Calculated properties

BaZnNF (space group P4/nmm) by DFT-PBE => total (electronic + ionic) dielectric constant 35.1
wurtzite AlP (space group No. 186), under 1.5 GPa pressure by PBE+D3 => total (electronic + ionic) dielectric constant 10.2 [measured: AlP (zincblende, F-43m) at ambient pressure: static permittivity = 9.8 (298 K)]
GaAl5P3As3 (space group No. 156), under biaxial strain of -2% in the (0001) plane by DFT-PBEsol => total (electronic + ionic) dielectric constant 11.3
InPS4 (space group No. 82), under biaxial strain of -0.75% in the (100) plane by DFT-PBEsol => total (electronic + ionic) dielectric constant 9.7
BeO (space group No. 216) by DFT-PBE => total (electronic + ionic) dielectric constant 7.3 [measured: BeO (P63mc): static permittivity = 6.5 (ceramic, at 1 MHz)]
AlNbO4 (space group Pbcn) by DFT-PBEsol => total (electronic + ionic) dielectric constant 67.8 [measured: AlNbO4 (C2/m): static permittivity = 12 (ceramic, microwave frequency)]
WSO6 (space group No. 99) by DFT-PBEsol => total (electronic + ionic) dielectric constant 69.8
MgInAlO4 (space group No. 160), under 3 GPa pressure by DFT-PBE => total (electronic + ionic) dielectric constant 8.9
vacancy-ordered double perovskite Cs2TeCl6, -1.5% strain along [110], no Poisson relaxation by DFT-PBEsol => total (electronic + ionic) dielectric constant 7.4
4H-SiC (space group P63mc), at 6 GPa by DFT-PBE => total (electronic + ionic) dielectric constant 10.4 [measured: SiC (4H, P63mc) at ambient pressure: static permittivity = 9.66 (300 K)]
ScInAl2N4 (space group No. 156) by DFT-PBE => total (electronic + ionic) dielectric constant 11.3
Ca2AsCl (space group No. 156), under biaxial strain of +3% in the (0001) plane by DFT-PBEsol => total (electronic + ionic) dielectric constant 10.5